strontium zirconium titanium oxide Sr2ZrTiO6 (P4/mmm); SCAN (remark: doubtful); electron band mass 0.73 m_0
K2Al2SSe3 (P3m1); PBE+D3(BJ); volume 27.1 Å³ per atom
Mo-Co compound MoCo9 (P-6m2); GGA-PBEsol; volume 10.9 Å³ per atom
Ni2HfSnO6 (R3); PET-OMat-S (machine-learned potential); volume 11.5 Å³ per atom
Li2Cr3TeO8 (R-3m), +2.25% biaxial strain in the (10-10) plane; GGA-PBE (remark: doubtful: so small a gap may close between the k-points); computed E_g 0.09 eV
HfSnO4 (Cmmm), +1.6% biaxial strain in the (100) plane; PET-OMat-S (machine-learned potential); volume 13.0 Å³ per atom
Cu2AgSn (Fm-3m); GGA-PBEsol; electronic DOS in a window of about ±0.2 eV centered on the Fermi energy 0.219 states/eV per atom; avg. Fermi velocity v_F 12.10 10⁵ m/s
Pt4IrAl3 (P3m1); MACE-MPA-0 (machine-learned potential); Hill shear modulus 60.78 GPa; Young's modulus (Voigt–Reuss–Hill average) 165.3 GPa; C11 253.5 GPa; C12 154.0 GPa; C13 151.5 GPa; C33 366.8 GPa